crystal; symmetry; system; method; remark; result
NbMoCuAl₅; No. 25; -; LDA; doubtful: it includes the strain energy of another functional's geometry; enthalpy of formation -0.32 eV/atom
delafossite CuTaN₂; -; using the NaTaN₂ cell parameters; rSCAN; -; harmonic mean of the directional hole effective masses 0.936 mₑ
WNi; No. 123; -; r²SCAN; -; enthalpy of formation 0.12 eV/atom
ordered Cs₀.₅Rb₀.₅BrF; No. 107; -; PET-MAD-S 1.6 (machine-learned potential); -; lowest Γ-point phonon frequency excluding acoustic modes (imaginary reported as negative) 38.85 cm-1
PdAg₃N; No. 221; -; HSE06; without LO-TO splitting; highest Γ-point phonon frequency 565 cm-1
In₂GaP₃; No. 119; -; PBEsol; -; "lowest Γ-point phonon frequency excluding acoustic modes (imaginary reported as negative) 61.95 cm-1; average κ_L at room temperature 38.53 W/(m·K); 300 K lattice thermal conductivity (LTC) transverse to the c axis 42.14 W/(m·K); average lattice thermal conductivity of the isotopically pure crystal at room temperature 39.44 W/(m·K)"
Rb2AsCl5; I4mm; -; MACE-MPA-0 (machine-learned potential); -; "Voigt–Reuss–Hill shear modulus 5.92 GPa; Young's modulus (Voigt–Reuss–Hill average) 14.94 GPa; C11 19.02 GPa; C12 6.58 GPa; C13 6.34 GPa; C33 17.52 GPa"
LiZrIrSn; No. 216; -; PET-OMAD-S (machine-learned potential); without LO-TO splitting; highest Γ-point phonon frequency 368 cm-1
Ti₂GaC; No. 160; -; HSE12s; without LO-TO splitting; highest Γ-point phonon frequency 680 cm-1
B3 BeTe; -; -; PBEsol; -; average volume per atom 22.0 A^3/atom
Hf₂Sn; No. 140; -; r2SCAN+rVV10+SOC; -; average volume per atom 21.8 A^3/atom
TaNi₄Cu; No. 216; -; TM; -; average volume per atom 11.7 A^3/atom